Crystal; System; Theory; Remark; Result
gaseous tris(methylcyclopentadienyl)yttrium (Y(MeCp)3); Y atom (bonded to 15 C), molecule in vacuo; HSE06 ΔSCF on r2SCAN+rVV10 geometries; "its lab check passed, but lacked some of these elements; less sure for a transition metal in a compound"; core-level Y 3d5/2 binding-energy shift (relative to Y bonded to 15 C in gaseous YCp3) -0.30 eV
hydroxylated bixbyite Y2O3(111), with 3.1 bridging OH per nm²; "surface Y atom (bonded to 5 O, and to O of the adsorbate; 1.3 Å below the adsorbate-free surface's top heavy atom; one of 2 alike) beside the adsorbed product of the step O-H* + MoO2Cl2 → O-MoO2Cl* + HCl, coverage 0.52 per nm²"; PBEsol ΔSCF on r2SCAN+rVV10 geometries; "its lab check passed, but had no case like this; the product may have lower forms; less sure for a transition metal in a compound"; Y 3d5/2 binding energy shift relative to the substrate peak 0.17 eV